Simulation summary

F-terminated amorphous HfO$_2$ (6.7 F nm⁻²), reaction F* + MoO2Cl2 → MoO2FCl2* (bound by one of its O in the place of that F), simulation cell cross-section 1.19 nm²; HSE06-D3(BJ)//r2SCAN+rVV10 (remark: not checked against measurements; one patch of a glass that a learned potential made; the slab has a lower form); reaction energy to the adsorbed products, relative to the separated reactants -0.96 eV
hydroxylated α-cristobalite SiO$_2$(101) (4.9 single silanols/nm²), reaction O-[C3H9Si]* + MoCl5 → O-MoCl4* + [C3H9Si]Cl at a full inhibitor layer of (dimethylamino)trimethylsilane (bound by SiMe3(NMe2) + H* → SiC3H9* + C2H7N; 2.5 per nm²), less one molecule per cell,, simulation cell cross-section 1.63 nm²; r2SCAN+rVV10 (remark: not checked against measurements); reaction energy to the adsorbed products, relative to the separated reactants -0.05 eV; ΔE, separated reactants → separated products -0.21 eV
bare TiN(100), reaction SiMe2(nOct)(NMe2) → C12H28NSi* + H* (by C-H scission, on the surface's metal atoms; SiMe2(nOct)(NMe2) = (dimethylamino)dimethyl(octyl)silane), 1.78 nm² cell; RPBE//r2SCAN+rVV10 (remark: not checked against measurements); reaction energy to the adsorbed products, relative to the separated reactants 2.14 eV